V_O defect in the interface region of a-La₂O₃ on a-HfO₂, a-La₂O₃ side, 4.9 Å from interface 1, site with 4 La nearest neighbors by DFT-HSE06 (remark: one site in one model) => net magnetic moment (spin only) in charge state -2 0.00 μB, R_min(La-La) across the vacancy (charge -2) 3.79 Å, largest atomic Hirshfeld spin population, on La, charge state -2 -0.18 μB
Sn replacing Ga near the interface of an amorphous HfO₂ layer on amorphous InGaZnO₄, a-InGaZnO₄ side, 1.1 Å from interface 1, site with 5 O nearest neighbors by DFT-HSE06 (remark: one site in one model) => net magnetic moment (spin only) in charge state +1 0.00 μB, shortest bond length of the Sn atom, to O, charge state +1 1.931 Å, partial charge of the tin atom from intrinsic atomic orbitals, charge state +1 1.71 e